Within r2SCAN, Pd4PtAu7 (P-3m1) is found to have an unscreened Drude plasma energy of 6.24 eV, an energy of the lowest plasmon mode of 23.47 eV, a −ε_1/ε_2 at 633 nm of 0.64, a solar absorptance of an opaque sample of 31 %, a VLT (10 nm film) of 28 % and a spectral width of the hyperbolic regime of 0.00 eV.

CaAgAuSn (F-43m) was studied in r2SCAN, where its plasma energy equals 5.69 eV, its rms band velocity at the Fermi level equals 10.1 ×10⁵ m/s and its interconnect figure of merit ρλ equals 15.8 ×10⁻¹⁶ Ω m².

TiNiPtIn (F-43m) was studied in r2SCAN, where its volume-normalized absorption cross section of a small nanosphere in water (400–700 nm) equals 11 μm²/μm³ and its volume-normalized absorption cross section of a small nanosphere in water (700–1350 nm) equals 6.6 μm²/μm³.

RaNiCm2O5 (Immm) was studied in r2SCAN+U, where its 3d-projected electron count per Ni site in the occupied bands equals 8.2, its nickel 3d band centre (filled states only, valence band top at zero) equals -3.21 eV, its Cm 6d orbital occupancy per atom equals 1.3, its center of gravity of occupied Cm 6d states relative to the valence band edge E_v equals -3.15 eV, its Cm 5f orbital occupancy per atom equals 7.1 and its center of gravity of occupied Cm 5f states relative to the valence band edge E_v equals -1.04 eV.

C16H13IN2S (P-1) was studied in r2SCAN+rVV10, where its ΔE_hull equals 195 meV atom⁻¹, its cohesive energy equals 5.09 eV/atom, its density ρ equals 1.79 g cm⁻³ and its spin-orbit-corrected formation energy per atom equals -0.008 eV/atom.

Within r2SCAN, Na3CeEr2S6 (C2/m) (remark: 4f levels left out) is found to have a ΔE_hull of 7 meV atom⁻¹, a density ρ of 4.42 g cm⁻³ and a net moment μ_net not counting the erbium 4f electrons of 0.00 μB per formula unit.

Within r2SCAN, CdZnPdF6 (P-31c) is found to have a net magnetic moment μ of 0.00 Bohr magnetons per atom.

Within r2SCAN, CrAu6In (P4/mmm) is found to have a V/N of 17.8 A^3/atom.